First-principles data

rev-vdW-DF2 run on reaction Ru(C2H5)Cp(CO)2* → Ru(C2H5)Cp(CO)* + CO* on Ru(10-15) precovered with 8.9 NH per nm², 1.69 nm² surface supercell finished: dTS(Ru-C), breaking bond = 2.78 Å, magnitude of the imaginary frequency at the transition state in the rigid-slab approximation = 118 cm-1, net Bader charge of the adsorbate at the transition state = -0.99 e, ZPE(TS) − ZPE(reactant state) = -0.05 eV